Crystal & System & Method & Remark & Result \\
\hline
reactant complex (RC) of the silylation Ni(CH2CHCH2)2(g) + Si2H6(g) → Ni(CH2CHCH2)(SiH3)(g) + SiH3CH2CHCH2(g) & singlet state & ωB97X-D3(BJ) & - & r(Si–C) for the bond made in the reaction 2.66 angstrom; MBO(Si–C) for the bond formed during the reaction 0.24 \\
gas-phase ligand exchange SiH3N(CH3)2 + Al(CH3)3 → SiH3CH3 + Al(N(CH3)2)(CH3)2 & - & ωB97X-D3(BJ) & - & Si-C distance (new bond, first product) 1.87 angstrom; MBO of the newly formed Si–C bond in product 1 1.10; Hirshfeld stockholder charge on the first product's silicon atom 0.31 e; interatomic distance R(Al-N) of the newly created bond in the second product 1.78 angstrom; BO_Mayer(Al–N) of the new bond in product 2 1.14; partial atomic charge of aluminum in the second product (Hirshfeld method) 0.57 e \\
first transition state in the aqueous oxidation of the Si-C bond of SiF3-CH3 (a cluster model of a low-k organosilicate) by peracetic acid & 3 further explicit waters, etchant at 1 mol/L, multistep oxidation; at this point: 2 Si-O bonds form and H transfer & B3LYP-D4/C-PCM & - & Si-C bond distance (bond to the leaving group) 1.843 angstrom; imaginary frequency magnitude 62 1/cm \\
second transition state in the aqueous cleavage of the Si-C bond of Si(CH3)3-CH3 (a cluster model of a low-k organosilicate) by acid hydrolysis with H3O⁺ & 3 further explicit waters, etchant at 1 mol/L, dissociative path; at this point: Si-O forms and H transfer & B3LYP-D4/C-PCM & - & Si-C bond distance (bond to the leaving group) 2.757 angstrom; imaginary frequency magnitude 109 1/cm; d(Si–O) of the forming bond 2.994 angstrom; ∠(forming bond, bond to LG) 65 ° \\
first transition state in the aqueous cleavage of the Si-C bond of SiF3-CH3 (a cluster model of a low-k organosilicate) by acid hydrolysis with H3O⁺ & 3 further explicit waters, etchant at 1 mol/L, associative path; at this point: Si-O forms and H transfer & B3LYP-D4/C-PCM & - & Si-C bond distance (bond to the leaving group) 1.846 angstrom; imaginary frequency magnitude 75 1/cm; d(Si–O) of the forming bond 1.859 angstrom; ∠(forming bond, bond to LG) 108 ° \\
second transition state in the aqueous cleavage of the Si-C bond of Si(OH)3-CH3 (a cluster model of a low-k organosilicate) by F⁻ & 3 further explicit waters, etchant at 1 mol/L, associative path; at this point: Si-C breaks and H transfer & B3LYP-D4/C-PCM & - & Si-C bond distance (bond to the leaving group) 2.568 angstrom; imaginary frequency magnitude 962 1/cm \\
third transition state in the aqueous cleavage of the Si-C bond of SiF3-CH2SiH3 (a cluster model of SiC or SiCO) by water & 3 further explicit waters, in pure water, associative path; at this point: Si-C breaks and H transfer & B3LYP-D4/C-PCM & - & Si-C bond distance (bond to the leaving group) 2.004 angstrom; imaginary frequency magnitude 1149 1/cm \\
gaseous SiMe2(NMe2)2 & - & PBE0-D3(BJ) & - & r(Si-C) between the central atom and the ligand 1.873 angstrom; r(Si-N) between the central atom and the ligand 1.725 angstrom; q_IAO of the central Si 1.36 e; net atomic charge of the central silicon atom by Bader partitioning 3.01 e \\
gaseous SiPhF3⁻ & doublet, anion of: trifluoro(phenyl)silane & ωB97X-D3(BJ) & the ion is at best metastable & distance from central Si to ligand C 1.762 angstrom; distance from central Si to ligand F 1.621 angstrom; θ_min(C–Si–F) 114 °; widest angle at silicon between Si–C and Si–F bonds 120 °; narrowest F–Si–F angle 100 °; widest angle at silicon between two Si–F bonds 106 ° \\
third intermediate in the aqueous cleavage of the Si-C bond of Si(OH)3-CH2SiH3 (a cluster model of SiC or SiCO) by H3PO4 & 3 further explicit waters, etchant at 1 mol/L, dissociative path; at this point: with the bond broken and nothing in its place & B3LYP-D4/C-PCM & - & Si-C bond distance (bond to the leaving group) 4.034 angstrom \\
intermediate in the aqueous oxidation of the Si-C bond of Si(OSiH3)3-CH3 (a cluster model of a low-k organosilicate) by HO2⁻ & 3 further explicit waters, etchant at 1 mol/L, multistep oxidation; at this point: adduct & B3LYP-D4/C-PCM & - & Si-C bond distance (bond to the leaving group) 1.878 angstrom \\
reactant complex of the gas-phase protolysis Si(CH3)3(N(CH3)2) + HCOOH → Si(CH3)2(N(CH3)2)(OCHO) + CH4 & singlet state & ωB97X-D3(BJ) & - & r_Si–C (bond cleaved in the reaction) 1.87 angstrom; Mayer bond order for the silicon–carbon bond that undergoes cleavage in the reaction 1.16; r_H–O (bond cleaved in the reaction) 1.03 angstrom; Mayer bond order for the hydrogen–oxygen bond that undergoes cleavage in the reaction 0.85; r(Si–O) for the bond made in the reaction 3.55 angstrom; MBO(Si–O) for the bond formed during the reaction 0.00 \\